Simulation summary

Q: What does ωB97M-V/SMD//B3LYP-D4 give for the H3PO4-assisted attack of water on Si(OH)3-OGa(OH)2(H2O) (a cluster representing gallium silicate) that breaks the Si–O bond in aqueous solution (3 further explicit waters, etchant at 1 mol/L, associative path) (remark: this method missed its lab check; the metal has fewer neighbors than in many solids, so may react far more easily than its film; the metal may hold too few waters; forms with a further bridge, which can be much lower, were left out)?
A: The Δ‡G at 25 °C (greatest increase from the reactants or any preceding local minimum) is 71.6 kJ/mol and the log10 of the reaction rate per bond in 1/s from the Eyring equation at 25 °C with 1 M etchant is 0.2.

Q: What does DLPNO-CCSD(T)/CBS//B3LYP-D4 plus ωB97M-V/SMD solvation give for the aqueous cleavage of the Si-H bond of Si(NH2)3-H (a cluster model of hydrogen-rich nitride or polysilazane) by water (3 further explicit waters, in pure water, associative path) (remark: this method missed its lab check; probably overstates the barrier, as another protonated group would leave first)?
A: The effective activation Gibbs energy at 25 °C (maximum rise above the lowest preceding minimum, reactants and off-path minima included) is 96.5 kJ/mol and the log10 k (Eyring, per bond, k in s⁻¹, 25 °C, pure water) is -4.1.

Task: estimate the ωB97M-V/C-PCM//B3LYP-D4 result for the aqueous cleavage of the Si-O bond of Si(CH3)(OH)2-OSiH3 (a cluster model of a low-k organosilicate) by water (helped by NH4⁺) (3 further explicit waters, etchant at 1 mol/L, associative path) (remark: this method missed its lab check).
Answer: Δ‡G at 25 °C (greatest increase from the reactants or any preceding local minimum) 121.7 kJ/mol and log10 of the reaction rate per bond in 1/s from the Eyring equation at 25 °C with 1 M etchant -8.5

Task: estimate the r²SCAN-D4/SMD//B3LYP-D4 result for water-induced Si–Si bond scission in the Si(SiH3)2(OH)-SiH3 cluster model of silicon in aqueous solution (6 further explicit waters, in pure water, associative path) (remark: this method missed its lab check).
Answer: Δ‡G at 25 °C (greatest increase from the reactants or any preceding local minimum) 84.4 kJ/mol and log10 k (Eyring, per bond, k in s⁻¹, 25 °C, pure water) -2.0

Q: What does ωB97M-V/C-PCM//B3LYP-D4 give for the aqueous cleavage of the Hf-N bond of Hf(NH2)3-NHHf(NH2)3 (a cluster model of a nitrogen-rich nitride of Hf) by HF (3 further explicit waters, etchant at 1 mol/L, a path on which the metal first binds the new group) (remark: this method missed its lab check; the metal has fewer neighbors than in many solids, so may react far more easily than its film; the metal may hold too few waters; ωB97M-V's barriers on metals are below measured ones; forms with a further bridge, which can be much lower, were left out)?
A: The effective activation Gibbs energy at 25 °C (maximum rise above the lowest preceding minimum, reactants and off-path minima included) is 56.7 kJ/mol and the log10 of the reaction rate per bond in 1/s from the Eyring equation at 25 °C with 1 M etchant is 2.9.

Task: estimate the ωB97M-V/SMD//B3LYP-D4 result for the splitting of the Ge–Ge bond of the SiGe model cluster Ge(SiH3)2(OH)-GeH3 with water as both reactant and solvent (3 further explicit waters, in pure water, associative path) (remark: this method missed its lab check; ωB97M-V's barriers for Ge and SiGe are far above those from measured etch rates).
Answer: Δ‡G at 25 °C (greatest increase from the reactants or any preceding local minimum) 145.2 kJ/mol and log10 k (Eyring, per bond, k in s⁻¹, 25 °C, pure water) -12.7

Q: What does LC-ωPBE-D3(BJ)/SMD//B3LYP-D4 give for the Si–N bond-breaking reaction of Si(NH2)3-NH2 (a cluster representing silicon nitride) with HF and H3PO4 in water (3 further explicit waters, etchant at 1 mol/L, its parts already together, associative path) (remark: this method missed its lab check; ωB97M-V's Si-N barriers are far below those from measured etch rates)?
A: The effective activation Gibbs energy at 25 °C (maximum rise above the lowest preceding minimum, reactants and off-path minima included) is 115.2 kJ/mol and the log10 of the pseudo-first-order Eyring rate constant per bond in s⁻¹ at 25 °C and 1 mol/L preassociated etchant is -7.4.

Task: estimate the LC-ωPBE-D3(BJ)/SMD//B3LYP-D4 result for Si-O bond breaking by H2SO4(aq) in SiO2 modeled as a SiF3-OSi(OH)3 cluster (3 further explicit waters, etchant at 1 mol/L, its parts already together, associative path) (remark: this method missed its lab check).
Answer: Δ‡G at 25 °C (greatest increase from the reactants or any preceding local minimum) 60.6 kJ/mol and log10 of the pseudo-first-order Eyring rate constant per bond in s⁻¹ at 25 °C and 1 mol/L preassociated etchant 2.2

Q: What does LC-ωPBE-D3(BJ)/SMD//B3LYP-D4 give for the wet-etch step in which aqueous HF2⁻ breaks the Sn-O bond of the SnO2 cluster model Sn(OH)3-OSn(OH)3 (no further explicit waters, etchant at 1 mol/L, an alternative to the lowest path found, a path on which the metal first binds the new group) (remark: this method missed its lab check; the metal has fewer neighbors than in many solids, so may react far more easily than its film; the metal may hold too few waters; with so few waters the separated reactants lie too high, so the etchant seems too reactive; ωB97M-V's barriers on metals are below measured ones; forms with a further bridge, which can be much lower, were left out)?
A: The Δ‡G at 25 °C (greatest increase from the reactants or any preceding local minimum) is 106.0 kJ/mol.

Task: estimate the ωB97M-V/C-PCM//B3LYP-D4 result for the aqueous cleavage of the Ge-H bond of GeF3-H by HF2⁻ (3 further explicit waters, etchant at 1 mol/L, associative path) (remark: this method missed its lab check; ωB97M-V's barriers for Ge and SiGe are far above those from measured etch rates).
Answer: Δ‡G at 25 °C (greatest increase from the reactants or any preceding local minimum) 51.9 kJ/mol and log10 of the reaction rate per bond in 1/s from the Eyring equation at 25 °C with 1 M etchant 3.7

Task: estimate the ωB97M-V/SMD//B3LYP-D4 result for the aqueous cleavage of the Si-Si bond of SiH2(OH)-SiH2PH2 (a cluster model of phosphorus-doped silicon) by water (3 further explicit waters, in pure water, an alternative to the lowest path found, associative path) (remark: this method missed its lab check).
Answer: Δ‡G at 25 °C (greatest increase from the reactants or any preceding local minimum) 101.2 kJ/mol

Q: What does LC-ωPBE-D3(BJ)/SMD//B3LYP-D4 give for the aqueous cleavage of the Hf-N bond of Hf(OH)3-NHHf(OH)3 (a cluster model of the oxidised surface of a nitride of Hf) by acid hydrolysis with H3O⁺ (3 further explicit waters, etchant at 1 mol/L, hydrolysis) (remark: this method missed its lab check; rough, as its top isn't a saddle; the metal has fewer neighbors than in many solids, so may react far more easily than its film; the metal may hold too few waters; ωB97M-V's barriers on metals are below measured ones; forms with a further bridge, which can be much lower, were left out)?
A: The Δ‡G at 25 °C (greatest increase from the reactants or any preceding local minimum) is 59.4 kJ/mol and the log10 of the reaction rate per bond in 1/s from the Eyring equation at 25 °C with 1 M etchant is 2.4.

Task: estimate the PBE0-D3(BJ)/SMD//B3LYP-D4 result for H2PO4⁻-assisted hydrolysis of the Si–O bond in Si(OSiH3)2(OH)-OSiH3 (SiO2 cluster model) in aqueous solution (3 further explicit waters, etchant at 1 mol/L, an alternative to the lowest path found, associative path) (remark: this method missed its lab check).
Answer: Δ‡G at 25 °C (greatest increase from the reactants or any preceding local minimum) 62.2 kJ/mol

Q: What does LC-ωPBE-D3(BJ)/SMD//B3LYP-D4 give for the Si–O bond-breaking reaction in the etching of SiO2 by aqueous HF2⁻ with NH4⁺, modeled by the Si(OH)3-OSiH3 cluster (3 further explicit waters, etchant at 1 mol/L, its parts already together, associative path) (remark: this method missed its lab check)?
A: The Δ‡G at 25 °C (greatest increase from the reactants or any preceding local minimum) is 53.8 kJ/mol and the log10 of the pseudo-first-order Eyring rate constant per bond in s⁻¹ at 25 °C and 1 mol/L preassociated etchant is 3.4.

Q: What does ωB97M-V/C-PCM//B3LYP-D4 give for the aqueous cleavage of the Si-C bond of Si(CH2SiH3)(OH)2-CH2SiH3 (a cluster model of SiC or SiCO) by water (3 further explicit waters, in pure water, an alternative to the lowest path found, associative path) (remark: this method missed its lab check)?
A: The Δ‡G at 25 °C (greatest increase from the reactants or any preceding local minimum) is 194.4 kJ/mol.

Task: estimate the r²SCAN-D4/SMD//B3LYP-D4 result for GeCl2(OH)–OGeH3 + H3O⁺(aq) (Ge–O acid hydrolysis, GeO2 cluster model) (3 further explicit waters, etchant at 1 mol/L, associative path) (remark: this method missed its lab check).
Answer: Δ‡G at 25 °C (greatest increase from the reactants or any preceding local minimum) 55.0 kJ/mol and log10 of the reaction rate per bond in 1/s from the Eyring equation at 25 °C with 1 M etchant 3.2